{"compound": "monoclinic ZrO2", "space_group": "P21/c", "system": "Si on Zr's site next to interstitial H, charge 0, spin 1/2, about C1 symmetry, nucleus: Zr with 7 O at 2.04 to 2.27 Å, 3.37 Å from the atom with the most spin", "method": "HSE06", "remark": "this charge is never the stable one; the isotropic part is numerically unsure by about 3 MHz; the isotropic part lacks core polarization", "⁹¹Zr isotropic hyperfine coupling constant [MHz]": -7.01}
{"compound": "HZO", "space_group": "Pc", "system": "substitutional Ga impurity at the Hf site paired with a substitutional F impurity at the O site, polar orthorhombic phase, Hf and Zr in alternate (001) planes, charge +1, spin 1/2, on the O site with 2 Hf and 1 Zr at a mean 2.11 Å, about C1 symmetry, nucleus: Zr with 7 O at 2.02 to 2.37 Å, 2.37 Å from the atom with the most spin", "method": "DD-PBE0 on HSE06 geometries", "remark": "a lower, rearranged state exists; the isotropic part is numerically unsure by about 3 MHz; the isotropic part lacks core polarization", "⁹¹Zr isotropic hyperfine coupling constant [MHz]": 7.92}